DFT results

crystal  space group  case  functional  remark  ionization potential [eV]  expt.
wolframite-type scandium tantalate(001) slab  -  7.7 Å film  DFT-PBE  -  6.49  -
wurtzite gallium nitride(10-10) slab  -  11.0 Å film  DFT (LDA)  -  6.04  GaN (P63mc): ionisation energy 7.5 eV (p-type; sum of electron affinity and band gap)
GeSb<sub>2</sub>Se<sub>4</sub>  R3m  ultrathin sheet, 1 layer  DFT-r2SCAN  doubtful  5.81  -
carbon(111) slab  Fd-3m  10.3 Å film, hydrogen-capped  r2SCAN+D4  -  3.63  -
AlBN<sub>2</sub>(010) slab  Cm  8.2 Å film  DFT-PBE  -  4.75  -
GaAl<sub>2</sub>AsSb<sub>2</sub>(11-20) slab  P3m1  4.3 Å film  HSE06@PBE  -  5.51  -
ordered In<sub>0.5</sub>Ga<sub>0.5</sub>P(100) slab  Pmn2<sub>1</sub>  4.0 Å film  DFT-PBEsol  -  5.52  -
rock-salt ZnO  Fm-3m  (001) surface, 8.5 Å film  PBE0@PBE  -  6.93  ZnO (P63mc): ionisation energy 7.82 eV (photothreshold)
silicon nitride  -  (0001)-oriented film, about 7 Å thick, with P for the outermost N  DFT-PBE  -  5.80  -
Al<sub>8</sub>Te<sub>2</sub>Se<sub>3</sub>S<sub>3</sub>  Cm  ultrathin sheet, 2 layers  HSE06@PBE  doubtful  5.57  -
Mo<sub>3</sub>SSe<sub>3</sub>Te<sub>2</sub>  -  neutral selenium vacancy (V<sub>Se</sub>) (site 2 of 3) in a sheet, 27-atom cell  DFT-PBE  doubtful  5.20  -
CdZn<sub>2</sub>S<sub>2</sub>Se(11-20) slab  P3m1  5.9 Å film  DFT-r2SCAN  -  6.11  -
Ga<sub>3</sub>Te<sub>2</sub>Se  Cm  ultrathin sheet, 2 layers  HSE06@PBE  -  5.35  -
ZrO2  -  (001) film, about 8 Å thick, with Se for the outermost O  DFT-PBEsol  -  5.87  -
GaAlB2N4  Cm  (010) surface, 5.7 Å film  PBE0@PBE  -  6.63  -
InGaSeTe  -  neutral selenium-on-tellurium antisite (Se<sub>Te</sub>) in a sheet, 36-atom cell  DFT-PBE  doubtful  5.19  -